Calculated properties

compound; case; theory; remark; log10 of the reactive sticking coefficient at 300 °C, neglecting site blocking by the layer
reaction Ir(EtCp)(cod)* → Ir(cyclo[C(CHCH3)CHCHCHCH])(cod)* + H* on Ir(211) precovered with 7.7 NH per nm²; 1.82 nm² cell, cod: 1,5-cyclooctadiene; harmonic transition-state theory on optB88-vdW//rev-vdW-DF2; "the same calculation in rev-vdW-DF2 missed its lab check on clean surfaces' barriers; may be too fast, as any rise to the separated fragments isn't counted"; -5.8
reaction Ru(PhEt)(chd)* → Ru(PhEt)* + chd* on Ru(10-15) precovered with 5.9 NH per nm²; 1.69 nm² cell, PhEt: ethylbenzene, chd: 1,3-cyclohexadiene; harmonic transition-state theory on optB88-vdW//rev-vdW-DF2; "the same calculation in rev-vdW-DF2 missed its lab check on clean surfaces' barriers; the layer rearranges into a higher form than its reference, and a lower one may exist; the search may have missed a lower arrangement of the layer; no saddle, as the path falls straight to the products; may be too fast, as any rise to the separated fragments isn't counted"; 0.0
MoO2Br2* → MoOBr2* + O* on Mo(321) precovered with 10.8 H/nm²; 1.11 nm² surface supercell; harmonic transition-state theory on optB88-vdW//rev-vdW-DF2; "the same calculation in rev-vdW-DF2 missed its lab check on clean surfaces' barriers; may be too fast, as any rise to the separated fragments isn't counted; further bonds break past the saddle"; 0.0
reaction (CH3)2NNH2* → N(CH3)2* + NH2* on Rh(111) precovered with 1.9 (MeCp) per nm²; 1.57 nm² surface supercell; harmonic transition-state theory on optB88-vdW//rev-vdW-DF2; "the same calculation in rev-vdW-DF2 missed its lab check on clean surfaces' barriers; any barrier to entering the layer is left out; may be too fast, as any rise to the separated fragments isn't counted"; 0.0